Simulation summary

Crystal & System & Method & Remark & ΔBE(Hf 4f7/2) vs. the substrate peak [eV] \\
\hline
fluorinated monoclinic HfO2(-111), with 18.3 F per nm² & surface Hf atom (bonded to 4 F and 4 O; 2.2 Å below the adsorbate-free surface's top heavy atom) beside intact adsorbed ClF3, coverage 0.76 per nm² & PBEsol ΔSCF on r2SCAN+rVV10 geometries & its lab check passed, but had no case like this; the surface is metastable, as it has a lower form; partly dissociated, with a bond stretched by over 18%; a bond of the surface opens; less sure for a transition metal in a compound & 0.91 \\